According to DFT-r2SCAN, Ga$_9$Rh$_2$Sc (space group I4/m) has an energy of formation of -0.4 eV/atom. At the DFT-r2SCAN level, ErNaO$_2$ (space group R$\bar{3}$m) shows an energy of formation of -3.1 eV/atom. According to DFT-r2SCAN, Y3CCl3 (space group I4132) has an energy of formation of -1.8 eV/atom. According to DFT-HSE06, Ga2Se5 (space group Pnn2) has an energy of formation of -0.5 eV/atom. According to DFT-r2SCAN, Ti$_2$O$_3$F$_2$ (space group C2) has an energy of formation of -3.4 eV/atom. According to DFT-r2SCAN, AlB2-type ZrB$_2$ has an energy of formation of -1.1 eV/atom. In experiments on ZrB2 (P6/mmm), the formation enthalpy is -322.6 kJ/mol (single crystal, 298.15 K, recommended value). According to DFT-HSE06, GeSiB$_7$As$_7$ (space group Pmm2) has an energy of formation of 0.0 eV/atom. At the r2SCAN+rVV10 level, chalcopyrite InAuS$_2$ shows an energy of formation of -0.4 eV/atom. According to DFT-r2SCAN, CuBe4 (space group I4/m) has an energy of formation of -0.1 eV/atom. At the DFT-HSE06 level, MgIn2SiAs4 (space group I-4) shows an energy of formation of -0.4 eV/atom. At the vdW-DF-cx level, ScBiO$_3$ (space group R$\bar{3}$) shows an energy of formation of -2.4 eV/atom. According to DFT-r2SCAN, W$_4$Ta$_5$B$_2$ (space group Cmmm) (without spin polarization) has an energy of formation of -0.3 eV/atom. At the HSE06+D3 level, TeO$_2$ (space group Pbcn) shows an energy of formation of -1.0 eV/atom. Measurements on TeO2 (P41212) find a formation enthalpy of -322.6 kJ/mol, or -1.115 eV/atom (298 K). According to DFT-r2SCAN, NaBa2Ge2 (space group P4/mbm) has an energy of formation of -0.5 eV/atom. According to r2SCAN+rVV10, HgP$_2$ (space group I4$_1$22) has an energy of formation of 0.0 eV/atom. According to rev-vdW-DF2, GaInSe$_2$S (space group Cmc2$_1$) has an energy of formation of -0.6 eV/atom.